Q: What does r²SCAN give for F on the C site in 3C-silicon carbide (net spin 0 μB at charge +3 and 1 μB at charge +2) (remark: such values missed their lab check)?
A: The relaxation energy (charge +3, from the geometry of charge +2) is 0.18 eV, the Huang Rhys factor (charge +3, from the geometry of charge +2) is 2.5, the effective phonon energy (charge +3, along the +3/+2 configuration coordinate) is 54 meV, the relaxation energy (charge +2, from the geometry of charge +3) is 0.16 eV, the Huang Rhys factor (charge +2, from the geometry of charge +3) is 2.2 and the effective phonon energy (charge +2, along the +3/+2 configuration coordinate) is 52 meV.

Task: estimate the HSE result for a Hf atom (bonded to 7 O at 2.04 to 2.29 Å; bonded to the added O; 3.1 Å into the amorphous HfO2 from the interface) at interstitial O (charge -2; 1.1 Å into the amorphous HfO2 from the interface) in a stack of amorphous SiO2 with an amorphous HfO2 overlayer (remark: one small model of the interface).
Answer: intrinsic-atomic-orbital (IAO) charge of Hf (ground state) 1.59 e

Task: estimate the RPBE on rescaled r²SCAN geometries result for cleavage through a sheet of Cu on Mo sites in the (100) plane of Mo (space group Im-3m) (2.52 Cu per nm² or 1 per 4 primitive cells of the plane, neutral cell, cut between atomic planes 1.58 Å apart) (remark: the same calculation in r2SCAN missed its lab check; may be of another magnetic state).
Answer: change in the relaxed work of separation per Cu atom (its segregation energy from the crystal to the new surface, negative if it embrittles) -1.90 eV and relative change in the relaxed work of separation (from the pure crystal's) -12.7 %

Task: estimate the HSE result for the complex formed by P on the N site and Mn on the Ga site in gallium nitride (GaN) (charge 0, spin 2, about C3v symmetry, nucleus: Mn with 3 N at 1.99 Å and 1 P at 2.24 Å, part of the defect and with the most spin).
Answer: net spin on the atom (in its Voronoi cell) 3.924 electrons, net s spin on the atom (in its PAW sphere) 0.028 electrons, net p spin on the atom (in its PAW sphere) 0.055 electrons and net d spin on the atom (in its PAW sphere) 3.740 electrons

Q: What does r²SCAN give for cubic ZnS (F-43m) with Al on 3.12% of the Zn sites (8.0×10²⁰ cm⁻³) (periodic array of neutral dopants, at the undoped r2SCAN lattice, no spin-orbit coupling) (remark: the same calculation in HSE06 missed its lab check; the Fermi level is uncertain; the sampled k-points may miss some valleys)?
A: The Fermi level above the valence band edge is 3.716 eV and the rise of the absorption edge is 1.118 eV.

Q: What does r²SCAN give for an O atom (bonded to 4 In; to 3 In and 1 Ga without the defect; 3.67 Å from the defect) at an O vacancy (charge +2; the missing O was bonded to 2 In and 1 Ga; nearest metals In at 2.0 Å, In at 2.1 Å, Ga at 2.4 Å, In at 2.9 Å and Ga at 3.4 Å) in non-crystalline In-Ga oxide of metal composition In:Ga = 2:1 (remark: not checked against measurements; a learned potential made the glass; includes a lasting rearrangement of the glass; without the cell's charged background, about 0.2 eV higher per unit of positive charge; with the core hole its sign may differ)?
A: The initial-state O 1s binding-energy shift (relative to its element's mean in the defect-free film) is -0.20 eV and the initial-state O 1s binding-energy shift (relative to the same atom without the defect) is -0.17 eV.

Q: What does LAK on r²SCAN geometries give for GaN in the P63mc structure containing 6.1×10²⁰ antimony impurities per cubic centimeter on 1.39% of the nitrogen lattice positions (periodic array of neutral dopants, at the undoped r2SCAN lattice, no spin-orbit coupling) (remark: not checked against measurements)?
A: The shift on doping of the lowest level into which the valence band edge splits is -0.082 eV, the spectral weight of the lowest level into which the valence band edge splits is 78 %, the shift on doping of the second-lowest level into which the valence band edge splits is 0.769 eV and the spectral weight of the second-lowest level into which the valence band edge splits is 14 %.

Task: estimate the HSE06-D3(BJ)//r²SCAN+rVV10 result for the etch step SF4(g) → F (on 1 Cu) + SF3 (on 1 O), with the surface's Cu-Cu, Cu-Cu, Cu-Cu, Cu-Cu and Cu-Cu formed, and Cu-Cu, Cu-Cu, Cu-Cu, Cu-Cu and Cu-Cu parted (SF4 breaking its S-F bond) on bare Cu2O(111) slab (1.24 nm² cell) (remark: the reference surface relaxed to a lower form; the surface is metastable, as it has a lower form).
Answer: calculated gap of the thin slab with its surface states (before the step) 2.01 eV, highest occupied level of the slab (before the step, relative to vacuum) -5.66 eV, lowest unoccupied level of the slab (before the step, relative to vacuum) -3.64 eV and calculated gap of the thin slab with its surface states (with the products adsorbed) 2.01 eV

Task: estimate the r²SCAN+rVV10 result for the etch step *ZrF2 + *O + HF(g) → *ZrF2-F + *O-H (HF splitting its H-F bond; once the site has reacted with 2 HF) on adsorbate-free monoclinic ZrO2(001) (1.07 nm² cell) (remark: the surface is metastable, as it has a lower form).
Answer: calculated gap of the thin slab with its surface states (before the step) 3.99 eV

Q: What does HSE give for C on the Al site in α-aluminum oxide (space group #167) (remark: this charge state isn't settled)?
A: The distance from the C atom to its nearest neighbour, O (charge -1) is 1.49 Å and the displacement of the C atom from the lattice site (charge -1) is 1.43 Å.

Task: estimate the HSE06 on r²SCAN geometries result for an O atom (bonded to 1 In and 2 Ga; 3.94 Å from the defect) at interstitial H (charge -1; as H on metal; nearest metals Ga at 1.5 Å, Ga at 1.7 Å, Ga at 2.9 Å, In at 3.0 Å and In at 3.3 Å) in non-crystalline In-Ga oxide of metal composition In:Ga = 1:1 (remark: such values missed their lab check; a learned potential made the glass; usually not the lowest form at this charge; the sign means little, as η is near 1).
Answer: quadrupole coupling C_Q of ¹⁷O -5.41 MHz

Task: estimate the harmonic transition-state theory on r²SCAN+rVV10//rev-vdW-DF2 result for the reaction N2O* → NO* + N* on Ru(0001) precovered with 0.6 cymene per nm² (1.59 nm² cell, cymene: p-cymene) (remark: the same calculation in rev-vdW-DF2 missed its lab check on clean surfaces' barriers).
Answer: log10 of the forward rate constant in s⁻¹ (200 °C) 11.8, log10 of the forward rate constant in s⁻¹ (300 °C) 12.0, log10 of the forward rate constant in s⁻¹ (400 °C) 12.1 and log10 of the backward rate constant in s⁻¹ (300 °C, per site at unit coverages) -8.4

Task: estimate the HSE result for Te on Si's site next to Zn on Si's site in diamond cubic Si (space group Fd-3m) (in its lowest form at each charge).
Answer: relaxation volume (charge +1, Fermi level at the valence band top) 15.3 Å³, relaxation volume (charge +1, Fermi level at the conduction band bottom) 12.4 Å³, slope of the formation energy with tensile biaxial strain in the (001) plane (charge +1, Fermi level at the valence band top, minimum over orientations) -144 meV/%, slope of the formation energy with tensile biaxial strain in the (001) plane (charge +1, Fermi level at the valence band top, maximum over orientations) -104 meV/%, slope of the formation energy with tensile strain under uniaxial stress along [110] (charge +1, Fermi level at the valence band top, minimum over orientations) -90 meV/% and slope of the formation energy with tensile strain under uniaxial stress along [110] (charge +1, Fermi level at the valence band top, maximum over orientations) -28 meV/%

Q: What does rev-vdW-DF2 + harmonic transition-state theory give for outward P diffusion at Ti5Si3(0001) (Si/Ti termination) (2.1 P atoms/nm², from its most stable site up to 2.15 Å deep to that on the surface) (remark: not checked against measurements)?
A: The log10 of the rate constant in s⁻¹ (200 °C) is -16.8, the log10 of the rate constant in s⁻¹ (300 °C) is -11.6 and the log10 of the rate constant in s⁻¹ (400 °C) is -8.0.

Q: What does DD-RSH-CAM give for Nb on the Ge site in α-germanium selenide (space group #62) (remark: a charge may not be stable)?
A: The highest stable charge is 2 e and the lowest stable charge is -1 e.

Q: What does HSE06-D3(BJ)//r²SCAN+rVV10 give for the reaction In (second layer) + Si (top layer) → In (top layer) + Si (second layer) (direct exchange between the top two layers; the two bonded atoms swap places directly, with no adatom or vacancy to help) on clean Si(001)-2×1, strained by +3.0% in its plane (2.51 nm² cell) (remark: not checked against measurements; a bare dimer is flat rather than buckled in some state; its electronic state is in doubt; on this stretched face a flat dimer may be lower)?
A: The reaction energy is -0.68 eV.